Computed values

formula & space group & functional & result & observed \\
\hline
cristobalite-type BAsO4 & I-4 & r2SCAN & clamped-ion dielectric permittivity ε(∞) 2.85; ionic dielectric constant 2.57; index of refraction 1.69; birefringence 0.016; reflectivity below the band gap 0.066; electronic polarisability 6.25 Å³ per formula unit & refractive index = 1.68 (tetragonal, at 589 nm) \\
tetragonal CdBeSi$_{2}$P$_{4}$ & I$\bar{4}$, no. 82 & r2SCAN & clamped-ion dielectric permittivity ε(∞) 9.38; ionic dielectric constant 1.81; index of refraction 3.06; birefringence 0.035; reflectivity below the band gap 0.258; electronic polarisability 26.6 Å³ per formula unit & - \\
monoclinic Ca$_{2}$MnNb$_{2}$O$_{8}$ (calcium manganese niobium oxide) & C2/c, no. 15 & r²SCAN+U and HSE06 & clamped-ion dielectric permittivity ε(∞) 4.10; ionic dielectric constant 14.2; index of refraction 2.03; birefringence 0.108; reflectivity below the band gap 0.115; electronic polarisability 19.8 Å³ per formula unit & - \\
rhombohedral neodymium aluminate & - & HSE06 & clamped-ion dielectric permittivity ε(∞) 4.07; index of refraction 2.02; birefringence 0.025; reflectivity below the band gap 0.114; electronic polarisability 6.41 Å³ per formula unit & - \\